Q: What does r²SCAN+U give for Rb<sub>2</sub>Ni<sub>3</sub>RhF<sub>12</sub> (No. 166)?
A: The average Bader volume of Rb is 29.4 Å3, the average Bader volume of Ni is 8.3 Å3, the average Bader volume of Rh is 11.3 Å3 and the average Bader volume of F is 14.2 Å3.

Q: What does r²SCAN+rVV10 give for MnGaSn<sub>2</sub>S<sub>5</sub> (No. 36)?
A: The average Bader volume of Mn is 11.0 Å3, the average Bader volume of Ga is 11.9 Å3, the average Bader volume of Sn is 22.5 Å3 and the average Bader volume of S is 25.6 Å3.

Q: What does r²SCAN+U give for Sr<sub>3</sub>Mn<sub>2</sub>TiO<sub>9</sub> (No. 164)?
A: The Mn-site V<sub>zz</sub> is 0.071 ×10²¹ V/m², the Mn quadrupolar asymmetry parameter η<sub>Q</sub> is 0.00, the Mn quadrupolar coupling constant C<sub>Q</sub> (absolute value) is 0.567 MHz, the highest ν<sub>NQR</sub>(Mn) is 0.170 MHz, the Ti-site V<sub>zz</sub> is -0.045 ×10²¹ V/m² and the Ti quadrupolar asymmetry parameter η<sub>Q</sub> is 0.00.

Task: estimate the r²SCAN+rVV10 result for K<sub>2</sub>TiBr<sub>4</sub>Cl<sub>2</sub> (No. 12).
Answer: electron effective mass along [010] 1.6 m₀, conduction-band effective mass along c 2.3 m₀ and electron effective mass perpendicular to the bc plane 41 m₀

Task: estimate the r2SCAN result for Ca2AgGe (P4/mmm).
Answer: volume 24.0 Å³ per atom

Task: estimate the r²SCAN+rVV10 shifted to the HSE06 gap result for C<sub>8</sub>H<sub>14</sub>O<sub>10</sub> (No. 14).
Answer: direct absorption edge (α = 1 μm⁻¹) 6.72 eV, calculated E<sub>onset</sub> − E<sub>g</sub> 0.04 eV, direct absorption edge (α = 10 μm⁻¹) 7.63 eV, optical absorption coefficient for vertical transitions at a wavelength of 589 nm 0.00 per μm and ideal PCE at 0.5 μm absorber thickness (direct transitions only) 0.0 %

Q: What does r2SCAN give for V2Co12P7 (P-6)?
A: The DOS at E<sub>F</sub> is 0.23 per eV per atom.

Task: estimate the r²SCAN+U result for Tl<sub>2</sub>MgNiF<sub>6</sub> (No. 225).
Answer: total magnetic moment per atom 0.00 μB per atom

Task: estimate the r2SCAN result for K<sub>3</sub>TiOF<sub>5</sub> (No. 8).
Answer: K 3p electron count per atom (filled states) 6.0, normalized first moment of the occupied K 3p projected density of states about the VBM -10.57 eV, Ti 3d electron count per atom (filled states) 1.9, normalized first moment of the occupied Ti 3d projected density of states about the VBM -2.35 eV, O 2p electron count per atom (filled states) 4.9 and normalized first moment of the occupied O 2p projected density of states about the VBM -0.22 eV

Q: What does r2SCAN give for AgBi<sub>3</sub>O<sub>6</sub> (No. 10)?
A: The volume is 15.3 Å³ per atom.

Q: What does r2SCAN give for AgPtRhO<sub>4</sub> (No. 74)?
A: The electron effective mass along [010] is 0.71 m₀, the effective electron mass in the a direction is 0.75 m₀ and the conduction-band effective mass along c is 1.2 m₀.

Q: What does r2SCAN give for BiInTa<sub>2</sub>O<sub>8</sub> (No. 2)?
A: The average Bader charge of Bi is 2.06 e, the average Bader charge of In is 2.03 e, the average Bader charge of Ta is 3.03 e and the average Bader charge of O is -1.27 e.